First-principles data

A 2D sheet of In2SeS was studied in DFT (LDA) (remark: doubtful), where its IP equals 6.29 eV.
A 2D sheet of PbAt2 was studied in TASK, where its IP equals 6.22 eV.